First-principles data

When the (110) surface plane of monoclinic V<sub>9</sub>Mo<sub>2</sub> (No. 12) (11.9 Å thick film) is calculated with rev-vdW-DF2 (remark: doubtful: it includes the strain energy of another functional's geometry), the surface formation energy is 3.07 J/m^2. When a neutral Se interstitial in Y4TeSe2 (R-3m) (28-atom cell, from the pure elements) is calculated with r²SCAN+SOC (remark: doubtful: it includes the strain energy of another functional's geometry), the formation enthalpy is -3.59 eV. When a W substitutional on In in rock salt InP (1-in-16 replacement) is calculated with r2SCAN, the energy of substitution is 0.71 eV. We ran LDA on CaNi4Si6 (I-42m) and found that its DOS within ~0.4 eV of E<sub>F</sub> is 0.358 states/eV per atom. We ran r²SCAN+SOC on a Ni substitutional on Rh in tetragonal Nb<sub>6</sub>WRh (No. 139) (1-in-4 replacement) and found that its DOS within ~0.4 eV of E<sub>F</sub> is 0.787 states/eV per atom. When monoclinic ThTlTe<sub>2</sub>Br (No. 11) is calculated with PET-OMat-S (machine-learned potential), the G<sub>H</sub> is 7.16 GPa, the Hill Young's modulus E<sub>H</sub> is 18.59 GPa, the Poisson's ratio ν<sub>H</sub> in the Hill approximation is 0.297, the polycrystalline longitudinal sound velocity is 1.999 km/s, the transverse wave speed c<sub>T</sub> in a polycrystalline solid is 1.074 km/s and the Debye temperature from elastic constants is 103.3 K. We ran HSE06 on monoclinic YAl<sub>3</sub>O<sub>6</sub> (No. 15) and found that its calculated E<sub>gap</sub> is 6.28 eV. We ran PBEsol on the (100) surface plane of tetragonal BeCd<sub>3</sub>Te<sub>4</sub> (No. 121) (6.3 Å thick film) and found that its electron affinity is 4.45 eV. When N substituting for O (site 1 of 3) in ScAg3As2O8 (C2/m) (1 in 16) is calculated with r2SCAN, the calculated width of the largest electronic gap close to E<sub>F</sub> is 0.647 eV and the calculated energy of the lowest unoccupied state relative to the highest occupied state is 0.647 eV. When the (001) surface plane of cubic YbB<sub>12</sub> (No. 225) (7.5 Å thick film) is calculated with MACE-MPA-0 (machine-learned potential), the surface formation energy is 3.36 J/m^2. When neutral interstitial P in orthorhombic Na<sub>3</sub>POS<sub>3</sub> (No. 36) (32 atoms/cell) is calculated with evGW@r²SCAN, the calculated width of the largest electronic gap close to E<sub>F</sub> is 3.329 eV and the calculated energy of the lowest unoccupied state relative to the highest occupied state is 3.329 eV. We ran OFR2 on the (100) surface plane of monoclinic BaAu<sub>4</sub>As<sub>2</sub> (No. 12) (12.0 Å thick film) and found that its DOS within ~0.2 eV of E<sub>F</sub> is 0.218 states/eV per atom.